Computed values

crystal  case  method  electronic density of states near the Fermi level (within about 0.2 eV) [states/eV per atom]  spin polarization P close to the Fermi level [%]  max. atomic spin moment ms [μ_B]
MnAg3F7  (010) slab, thickness ≈ 11 Å, indices referred to the ordered cell, Cu substituted for the outermost Ag  PBEsol  0.185  95.35  2.812